{"compound": "CdNi2O4", "space_group": "I41/amd, tetragonal", "method": "r2SCAN+U", "calculated direct gap E_g^dir [eV]": 0.59}
{"compound": "Rh2Al5", "space_group": "P63/mmc, hexagonal", "method": "r²SCAN", "volumetric mass density [g/cc]": 5.35, "decomposition energy ΔE_d (compound minus competing phases) [meV/atom]": -34, "atomisation energy per atom [eV/atom]": 4.92, "D(E_F) [per eV per atom]": 0.08}
{"compound": "CsBaBi", "space_group": "F-43m", "method": "HSE06 with spin-orbit coupling", "calculated band gap [eV]": 1.49}
{"compound": "SrGeTeO6", "space_group": "P312, trigonal", "method": "r²SCAN", "volumetric mass density [g/cc]": 5.24, "decomposition energy ΔE_d (compound minus competing phases) [meV/atom]": -58, "atomisation energy per atom [eV/atom]": 4.75}
{"compound": "antiperovskite Sc3InN", "method": "the RPA on formation and cohesion (on r2SCAN's orbitals)", "remark": "from fcc In", "random-phase-approximation (RPA) formation energy [eV/atom]": -1.157}
{"compound": "Mn2TiGa", "space_group": "P4/mmm", "method": "PBEsol+DMFT at 600 K with a fixed double counting", "smaller of the magnetic-ion shares of the valence and conduction band edge states in DMFT, taken as 0 when no gap exists or a wide band sets it [%]": 0.00, "average long-lived magnetic moment of the Mn atoms from DMFT [μ_B]": 1.73}
{"compound": "Bi2Fe4O9", "space_group": "Pbam, orthorhombic", "method": "r2SCAN+U", "energy lowering from the trial's own spin structure to the most stable one found, whether collinear or non-collinear [meV per magnetic atom]": 5.5, "stabilisation energy of non-collinear magnetic order at fixed crystal structure [meV per magnetic atom]": 6.5, "energy lowering from the most stable collinear to a non-collinear spin structure [meV per magnetic atom]": 5.5, "noncoplanar energy gain ΔE vs. the lowest collinear or coplanar spin arrangement [meV per magnetic atom]": 0.0, "net magnetization μ₀M with unconstrained spin directions [T]": 0.00, "resultant moment per magnetic site with spin orientations relaxed [μ_B]": 0.00}
{"compound": "NaAg4F5", "space_group": "I4/m, tetragonal", "method": "r²SCAN", "bulk modulus K [GPa]": 66}
{"compound": "ThAgPO", "space_group": "P4/nmm, tetragonal", "method": "the RPA on the volume (on r2SCAN's orbitals)", "RPA equilibrium volume [A^3/atom]": 17.25}
{"compound": "TaMn", "space_group": "Pm-3m, cubic", "method": "r2SCAN, from the Fermi surface", "⟨ω_p⟩ [eV]": 4.57}
{"compound": "Zr5Pb3", "space_group": "P63/mcm, hexagonal", "method": "r²SCAN", "total magnetic moment per atom [μ_B/atom]": 0.00}
{"compound": "KGeON", "space_group": "Pca21, orthorhombic", "method": "r²SCAN", "volume per atom [A^3/atom]": 15.2}